Formula, Symmetry, Functional, Result
LaY4Al2, R-3m, PET-OMat-S (machine-learned potential), modulus of rigidity (Hill average) 25.66 GPa; E_Hill 65.02 GPa; stiffness matrix element C11 88.44 GPa; stiffness matrix element C12 32.02 GPa; stiffness matrix element C13 18.58 GPa; stiffness matrix element C33 103.5 GPa
CuPt4, I4/m, MACE-MPA-0 (machine-learned potential), modulus of rigidity (Hill average) 63.51 GPa; E_Hill 174.3 GPa; stiffness matrix element C11 297.8 GPa; stiffness matrix element C12 186.3 GPa; stiffness matrix element C13 199.2 GPa; stiffness matrix element C33 279.3 GPa
Ir6NbTi5, Immm, MACE-MPA-0 (machine-learned potential), modulus of rigidity (Hill average) 96.22 GPa; E_Hill 254.7 GPa; Poisson's ratio (Hill) 0.323; polycrystalline longitudinal elastic wave velocity vl 5.208 km/s; transverse elastic wave velocity in the polycrystal 2.661 km/s; θD from the mean sound velocity 358.9 K
Hf2TiSiC4, P3m1, DFT-PBEsol, modulus of rigidity (Hill average) 47.64 GPa; E_Hill 130.5 GPa; stiffness matrix element C11 246.0 GPa; stiffness matrix element C12 120.2 GPa; stiffness matrix element C13 131.2 GPa
Ni3PdFe5Mn, P4mm, PET-OMat-S (machine-learned potential), modulus of rigidity (Hill average) 87.06 GPa; E_Hill 202.2 GPa; stiffness matrix element C11 246.6 GPa; stiffness matrix element C12 -30.21 GPa; stiffness matrix element C13 67.26 GPa; stiffness matrix element C33 202.8 GPa
Cd3SSeTe, Cc, PET-OMat-S (machine-learned potential), modulus of rigidity (Hill average) 14.79 GPa; E_Hill 39.75 GPa; Poisson's ratio (Hill) 0.344; polycrystalline longitudinal elastic wave velocity vl 3.454 km/s; transverse elastic wave velocity in the polycrystal 1.683 km/s; θD from the mean sound velocity 180.1 K
Ag4Si, P-421c, PET-OMat-S (machine-learned potential), modulus of rigidity (Hill average) 30.32 GPa; E_Hill 79.55 GPa; stiffness matrix element C11 93.61 GPa; stiffness matrix element C12 52.08 GPa; stiffness matrix element C13 58.57 GPa; stiffness matrix element C33 113.2 GPa
SnZrMg, P4/nmm, MACE-MPA-0 (machine-learned potential), modulus of rigidity (Hill average) 40.22 GPa; E_Hill 105.2 GPa; stiffness matrix element C11 136.9 GPa; stiffness matrix element C12 91.42 GPa; stiffness matrix element C13 48.61 GPa; stiffness matrix element C33 167.5 GPa
Cu2SiSe3, Cmc21, MACE-MPA-0 (machine-learned potential), modulus of rigidity (Hill average) 22.85 GPa; E_Hill 60.81 GPa; Poisson's ratio (Hill) 0.330; polycrystalline longitudinal elastic wave velocity vl 4.210 km/s; transverse elastic wave velocity in the polycrystal 2.119 km/s; θD from the mean sound velocity 255.1 K
TaTiMoPt, I4/mmm, EAM (force field), modulus of rigidity (Hill average) 61.03 GPa; E_Hill 165.4 GPa; highest phonon frequency at q = 0 for the cell used in the calculation 256.9 1/cm; Ti2MoPt–Ta2MoPt mixing energy (P4/mmm endmembers as reference) 21.30 meV atom⁻¹; Poisson's ratio (Hill) 0.355; polycrystalline longitudinal elastic wave velocity vl 4.591 km/s
KMg2Cd2As3, R-3m, DFT-PBEsol, modulus of rigidity (Hill average) 24.37 GPa; E_Hill 60.22 GPa; stiffness matrix element C11 89.69 GPa; stiffness matrix element C12 33.38 GPa; stiffness matrix element C13 14.81 GPa; stiffness matrix element C33 53.63 GPa
ZrBi3Ag3S8, R-3m, MACE-MPA-0 (machine-learned potential), modulus of rigidity (Hill average) 12.00 GPa; E_Hill 33.31 GPa; stiffness matrix element C11 90.66 GPa; stiffness matrix element C12 41.67 GPa; stiffness matrix element C13 36.86 GPa; stiffness matrix element C33 52.63 GPa
TiPdAu, I4mm, PET-OMAD-S (machine-learned potential), modulus of rigidity (Hill average) 48.74 GPa; E_Hill 133.5 GPa; stiffness matrix element C11 194.5 GPa; stiffness matrix element C12 179.7 GPa; stiffness matrix element C13 126.8 GPa; stiffness matrix element C33 286.9 GPa
InAl2YN4, C2/m, SevenNet-0 (machine-learned potential), modulus of rigidity (Hill average) 80.92 GPa; E_Hill 212.9 GPa; highest phonon frequency at q = 0 for the cell used in the calculation 642.8 1/cm; Poisson's ratio (Hill) 0.315; polycrystalline longitudinal elastic wave velocity vl 7.207 km/s; transverse elastic wave velocity in the polycrystal 3.743 km/s
Hf2N2Se, P63/mmc, PET-OMat-S (machine-learned potential), modulus of rigidity (Hill average) 75.65 GPa; E_Hill 196.5 GPa; stiffness matrix element C11 270.9 GPa; stiffness matrix element C12 141.2 GPa; stiffness matrix element C13 96.57 GPa; stiffness matrix element C33 261.2 GPa
Al3GaBAs5, R3m, PET-OMAD-S+D3(BJ) (machine-learned potential), modulus of rigidity (Hill average) 39.52 GPa; E_Hill 101.8 GPa; stiffness matrix element C11 135.7 GPa; stiffness matrix element C12 53.51 GPa; stiffness matrix element C13 43.99 GPa; stiffness matrix element C33 166.2 GPa